Calculated properties

Ag3AlB8 in P6/mmm
functional: PET-MAD-S 1.6 (machine-learned potential)
remark: without LO-TO splitting
highest Γ-point phonon frequency: 863 cm-1